First-principles data

Ag$_2$In$_2$Sn [P4/mbm], (101)-oriented surface, d$_{slab}$ = 9.1 Å | MVS | computed E$_g$ 0.00 eV
CaRh2B2 [Fddd] | r²SCAN+SOC | computed E$_g$ 0.00 eV
HfTaCN [R-3m], (11-20) surface, 4.8 Å film | HISS | computed E$_g$ 0.00 eV
YCr$_2$O$_6$ [P-31m], (10-11)-oriented surface, d$_{slab}$ = 12.7 Å | HSE12s | computed E$_g$ 2.02 eV
AlBAs$_2$ [R3m], (11-20)-oriented surface, d$_{slab}$ = 3.7 Å | HISS | computed E$_g$ 1.96 eV
Ta$_4$Ga$_2$N [Pbam] | r²SCAN+SOC | computed E$_g$ 0.00 eV
InTaOBr$_4$ [C2], 2D sheet, layer count 2 | HSEsol+SOC | computed E$_g$ 1.54 eV
Li5ReN4 [Pmmn], (010) surface, 13.4 Å film | DFT (PBEsol) | computed E$_g$ 2.52 eV
Mg$_3$Rh$_2$NiIn$_3$ [P-62m], (10-10)-oriented surface, d$_{slab}$ = 6.5 Å | DFT (r2SCAN) | computed E$_g$ 0.00 eV
Cd$_3$SnAt$_8$ [Pm] | DD-r²SCANH | computed E$_g$ 1.85 eV
Ga$_5$P$_2$As$_2$Sb [C2], (100)-oriented surface, d$_{slab}$ = 8.9 Å | hybrid DFT (HSE06) | computed E$_g$ 1.25 eV
Fe$_5$Ga [Cmmm] | hybrid DFT (HSE06) | computed E$_g$ 0.00 eV
LiBaGaP$_2$ [C2/m], (100)-oriented surface, d$_{slab}$ = 5.4 Å | r²SCAN+D3(BJ)-ATM | computed E$_g$ 1.21 eV
Mo$_2$Ru$_3$Ni [P3m1], (11-20)-oriented surface, d$_{slab}$ = 8.1 Å | HSE12s | computed E$_g$ 0.00 eV
Ga$_3$Al$_2$N$_2$As$_3$ [R3m], (11-20)-oriented surface, d$_{slab}$ = 3.7 Å | hybrid DFT (HSE06) | computed E$_g$ 2.92 eV
Nb$_2$RuAl$_3$ [P6$_3$/mmc] | r²SCAN+SOC | computed E$_g$ 0.00 eV
Fe$_5$Pt$_4$Pd [P2/m], (110)-oriented surface, d$_{slab}$ = 4.6 Å | HSE12s | computed E$_g$ 0.00 eV
Ra$_2$GeO$_4$ [I4/mmm], (001)-oriented surface, d$_{slab}$ = 13.3 Å | HISS | computed E$_g$ 3.50 eV
ZrRuIn, (010) film, about 12 Å thick ({001} on the underlying tetragonal axes) | hybrid DFT (HSE06) | computed E$_g$ 0.00 eV
ScAlN$_2$ [P4/nmm], (110)-oriented surface, d$_{slab}$ = 10.8 Å | DFT (PBEsol) | computed E$_g$ 0.80 eV
SnO [P212121], (010) surface, 5.4 Å film | hybrid DFT (HSE06) | computed E$_g$ 2.87 eV; vs expt.: bulk SnO (P4/nmm): band gap = 0.7 eV (indirect, approximate)
NaSO2 [P2/c] | DFT-LDA | computed E$_g$ 2.43 eV
MnSeF [P3m1] | hybrid DFT (HSE06) | computed E$_g$ 0.00 eV
CoAgCu$_4$ [P4mm] | hybrid DFT (HSE06) | computed E$_g$ 0.00 eV